Within r²SCAN+D3(BJ), a vanadium-for-bismuth substitution (3-fold site) in laitakarite (Bi4Se3) (1 in every 16 substituted) is found to have a substitution energy of 1.72 eV.
Mn2LiNaCl6 (space group R3) was studied in PBEsol (remark: doubtful), where its electron effective mass equals 5.55 m_e.
A 2D slab of InSb3S2Te4 (space group P1) (1 ML) was studied in r²SCAN+D3(BJ), where its formation energy equals -0.18 eV/atom.
Within PET-OMat-S (machine-learned potential), the (001) surface of PuTe2 (space group P4/nmm) (8.7 Å film) is found to have a surface energy of 0.32 J/m2.
The (0001) surface of Al3Co (space group P63/mmc) (7.5 Å thin film) was studied in r²SCAN+rVV10, where its calculated band gap equals 0.00 eV.
Within r²SCAN+SOC, the neutral palladium vacancy (V(Pd)) in PdRhBa6 (space group C2/m) (32 atoms/cell) is found to have a density of states within about 0.4 eV of the Fermi level of 0.801 states/eV per atom.
A (100) slab of CdK2SiTe4 (slab thickness of about 13 Å, indexed in the ordered cell, Te atoms nearest the surface replaced with S) was studied in TASK, where its electron affinity equals 2.61 eV.
Within LDA (VWN), Sn2In2AlPtSr3 (space group Amm2) is found to have a density of states within about 0.4 eV of the Fermi level of 0.463 states/eV per atom.
A carbon-for-nitrogen substitution (C(N)) (next to 3 Zr) in Zr3Si3N8 (space group R3) (1 in every 16 substituted) was studied in r2SCAN, where its lattice constant a equals 9.249 Å, its lattice constant c equals 6.710 Å, its mean distance from the doped site to its 3 nearest neighbours equals 2.093 Å and its change in volume per atom equals 0.066 %.
Within HSE06, the (10-11) surface of CoIr (space group R-3m) (4.5 Å thin film) (remark: doubtful: the cells may be in different spin or electronic states, so their differences needn't come from the stated change) is found to have a density of states within about 0.2 eV of the Fermi level of 0.319 states/eV per atom, a spin polarisation near the Fermi level of 42.95 % and a largest spin moment on one atom of 2.270 μB.
Within MS1, a 2D slab of magnesium iodide (space group R-3m) (thickness of 2 layers) is found to have an ionization potential of 6.67 eV.
Within r2SCAN, a manganese-for-copper substitution (Mn(Cu)) in InCuSiTe4 (space group I-4) (1 in every 5 substituted) (remark: doubtful: the moment doesn't fit the electron count, so bands are partly filled on this k-mesh) is found to have a net spin moment of the cell of 4.75 μB and a largest spin moment on one atom of 4.415 μB.